Relaxed structures from a DFT study of these cases:
- a Ge dangling bond (backed by three Ge) with added O near the interface of GeO2 on Ge(001)
- a Ge dangling bond (backed by three Ge) near the interface of GeO2 on Ge(001)

They can include metastable forms and reference structures, such as a clean host or a free molecule. Learned potentials proposed many of the starting structures, and made any amorphous part.

A periodic cell (Ge124H5O64, charge -1), relaxed in HSE06:
193
Lattice="11.3532 0 0 0 11.3532 0 0.4811 -0.3806 28.5721" pbc="T T T"
O 4.982 4.979 0.138
O 5.925 0.279 0.739
O 8.664 8.238 0.83
O 3.034 3.045 0.902
H 11.14 5.421 1.004
Ge 2.049 7.475 1.234
Ge 7.227 1.297 1.299
Ge 3.868 9.266 1.342
Ge 9.804 9.515 1.327
Ge 1.905 1.781 1.432
Ge 4.289 4.122 1.519
Ge 10.171 4.372 1.548
Ge 7.462 7.165 1.628
Ge 0.233 8.432 2.647
Ge 3.033 11.266 2.611
Ge 8.665 11.236 2.682
Ge 0.174 2.819 2.82
Ge 5.927 2.795 2.76
Ge 2.974 5.726 2.76
Ge 5.745 8.455 2.786
Ge 8.727 5.638 3.011
Ge 4.476 1.303 4.105
Ge 10.094 1.309 4.128
Ge 1.558 9.939 4.116
Ge 1.571 4.279 4.2
Ge 10.226 7.082 4.242
Ge 7.207 9.904 4.153
Ge 7.248 4.187 4.277
Ge 4.426 7.016 4.254
Ge 3.035 2.776 5.511
Ge 0.144 -0.068 5.591
Ge 5.85 -0.049 5.619
Ge 8.7 2.732 5.599
Ge 2.977 8.491 5.571
Ge 8.689 8.495 5.551
Ge 0.205 5.639 5.686
Ge 5.819 5.595 5.671
Ge 7.279 1.345 7.045
Ge 1.595 1.374 6.956
Ge 4.407 4.152 7.043
Ge 10.109 4.176 7.021
Ge 7.288 7.055 6.988
Ge 4.42 9.873 7.008
Ge 10.08 9.879 7.032
Ge 1.619 7.06 7.061
Ge 2.994 -0.049 8.392
Ge 0.192 2.763 8.424
Ge 5.85 2.754 8.45
Ge 8.679 5.616 8.403
Ge 0.153 8.449 8.445
Ge 5.855 8.448 8.42
Ge 8.681 -0.069 8.476
Ge 3.015 5.603 8.465
Ge 4.403 1.337 9.845
Ge 7.273 4.206 9.829
Ge 1.602 9.87 9.822
Ge 10.135 1.347 9.865
Ge 1.587 4.172 9.88
Ge 4.462 7.018 9.863
Ge 10.084 7.01 9.856
Ge 7.251 9.853 9.883
Ge 8.713 2.813 11.231
Ge 3.029 8.462 11.244
Ge 0.203 -0.1 11.264
Ge 5.784 -0.092 11.27
Ge 3.02 2.749 11.3
Ge 5.854 5.575 11.283
Ge 11.5 5.589 11.274
Ge 8.671 8.418 11.296
Ge 7.217 1.411 12.558
Ge 1.603 7.027 12.626
Ge 1.626 1.281 12.712
Ge 4.434 4.174 12.732
Ge 10.109 4.177 12.736
Ge 7.243 6.986 12.719
Ge 10.143 9.832 12.677
Ge 4.39 9.854 12.757
Ge 8.638 -0.013 13.88
Ge 5.866 2.73 14.129
Ge 11.565 2.699 14.085
Ge 2.971 5.618 14.083
Ge 0.243 8.4 14.115
Ge 5.787 8.381 14.135
Ge 8.68 5.606 14.155
Ge 2.995 -0.099 14.258
Ge 7.329 9.87 15.293
Ge 10.058 1.265 15.386
Ge 1.633 4.122 15.49
Ge 10.193 6.965 15.544
Ge 4.535 1.27 15.633
Ge 7.271 4.158 15.569
Ge 4.285 7.031 15.612
Ge 1.565 9.792 15.714
Ge 9.18 8.943 16.55
Ge 10.892 10.77 16.718
Ge 8.941 2.877 16.837
Ge 3.347 3.029 16.905
Ge 11.352 5.264 16.887
Ge 5.644 5.448 16.868
Ge 6.038 11.126 16.885
O 10.104 4.095 17.319
Ge 2.966 8.419 17.262
O 4.481 4.263 17.502
H 6.925 0.629 17.787
H 0.595 5.655 18.218
O 6.432 6.369 18.162
O 8.43 8.801 18.157
O 10.786 0.134 18.347
O 8.453 2.137 18.375
O 2.571 2.417 18.365
Ge 4.736 9.705 18.379
O 2.09 7.465 18.542
O 10.699 7.5 19.33
O 4.031 11.061 19.255
O 6.712 3.818 19.615
O 5.531 8.673 19.584
Ge 6.366 7.149 19.728
Ge 9.199 8.365 19.656
O 1.086 9.751 19.683
Ge 0.975 8.015 19.785
Ge 8.213 2.95 19.9
Ge 11.045 10.782 19.913
Ge 2.602 2.882 20.047
O 9.595 3.953 20.204
O 3.844 4.064 20.329
O 1.089 3.662 20.364
O 7.969 7.41 20.412
O 9.695 9.818 20.497
Ge 5.493 4.34 20.768
Ge 3.984 0.18 20.923
O 5.614 6.074 20.887
O 11.422 0.714 20.98
O 2.816 1.463 21.027
O 5.57 0.748 21.35
O 8.012 1.886 21.267
Ge 10.971 3.873 21.267
O 1.302 7.59 21.438
O 3.535 10.13 21.836
O 10.979 5.439 21.968
Ge 6.548 1.875 22.245
O 5.891 3.507 22.252
O 10.724 2.773 22.58
O 5.699 8.324 22.582
Ge 11.207 1.105 22.668
Ge 0.507 6.703 22.733
Ge 4.435 9.415 23.145
O 10.002 0.065 23.298
O 3.34 2.879 23.555
O 10.54 7.514 23.573
O 1.272 0.996 23.669
O 7.767 6.424 23.681
O 1.801 6.187 23.782
Ge 6.183 7.168 23.832
O 6.87 1.467 23.891
H 3.947 3.489 23.983
O 4.758 6.114 24.023
O 5.04 10.773 24.024
O 3.26 8.554 24.102
Ge 3.236 6.866 24.539
Ge 2.078 2.255 24.576
Ge 9.306 6.715 24.562
O 7.946 10.358 24.641
Ge 6.498 -0.021 24.776
O 0.971 3.554 24.903
Ge 9.504 -0.236 24.955
O 10.049 5.211 25.056
O 6.151 8.266 25.191
O 10.629 9.946 25.574
H 9.421 1.012 25.806
O 8.879 7.67 25.949
O 2.788 1.574 25.991
Ge 11.216 4.307 25.989
O 3.074 6.591 26.251
O 6.128 0.326 26.416
Ge 7.261 8.067 26.535
O 1.842 10.269 26.678
O 10.367 3.014 26.811
O 0.559 7.822 26.849
Ge 11.632 9.536 26.913
O 6.596 6.558 27.13
Ge 2.635 0.369 27.232
O 0.774 5.171 27.212
Ge 1.736 6.642 27.396
O 7.272 9.514 27.448
O 8.094 4.273 27.744
Ge 5.77 10.587 27.794
O 4.131 0.098 28.015
Ge 9.36 3.172 28.245
O 4.905 9.053 28.267
Ge 6.979 5.452 28.407
O 10.889 9.935 28.447
O 1.577 0.986 28.501
O 8.617 1.599 28.515
